sinoite (Si2N2O), Si-site B complexed with antisite O on the N sublattice / HSE06 / binding energy (positive if they attract) (B_Si(0) + O_N(+1) → B_Si–O_N(+1)) 0.95 eV / binding energy (positive if they attract) (B_Si(-1) + O_N(+1) → B_Si–O_N(0)) 2.01 eV / binding energy (positive if they attract) (B_Si(-1) + O_N(-1) → B_Si–O_N(-2)) -0.32 eV
zinc-blende GaSb in F-43m, Te on Sb's site next to a vacancy of Sb / HSE06 (remark: Te_Sb–v_Sb(0) can rearrange into a lower defect; the host may rearrange around Te_Sb–v_Sb(0); Te_Sb–v_Sb can rearrange into a lower defect; v_Sb can rearrange into a lower defect) / binding energy (positive if they attract) (Fermi level at mid-gap) 0.65 eV / binding energy (positive if they attract) (between neutral defects) 1.16 eV
wurtzite GaN in P63mc, In on Ga's site next to Si on Ga's site / r²SCAN / binding energy (positive if they attract) (In_Ga(0) + Si_Ga(+1) → In_Ga–Si_Ga(+1)) 0.10 eV
fluorite CaF2, Ca-site La complexed with a F vacancy / r²SCAN (remark: La_Ca–v_F(+2) is lower with its parts further apart) / binding energy (positive if they attract) (La_Ca(+1) + v_F(+1) → La_Ca–v_F(+2)) -0.89 eV